Computed values

[rev-vdW-DF2] SiSbH (R3m): enthalpy of formation = 0.17 eV atom⁻¹
[vdW-DF3-opt2] RbIn2BiI6 (R3): enthalpy of formation = -0.91 eV atom⁻¹
[DFT-LDA] Ti2Mo2Pt (I4/mmm) (remark: doubtful: it includes the strain energy of another functional's geometry): enthalpy of formation = -0.52 eV atom⁻¹
[r2SCAN+SOC] TiNb5C3 (R3): enthalpy of formation = -0.65 eV atom⁻¹
[hybrid DFT (HSE06)] Pd5Sn (R32): enthalpy of formation = -0.48 eV atom⁻¹
[r2SCAN+SOC] Mg3Cu2In (P4/mmm): enthalpy of formation = -0.08 eV atom⁻¹
[r2SCAN-L] Y2SiSe (R-3m): enthalpy of formation = -1.45 eV atom⁻¹
[SevenNet-0 (machine-learned potential)] Mg4CuAg2 (R-3m): enthalpy of formation = -0.12 eV atom⁻¹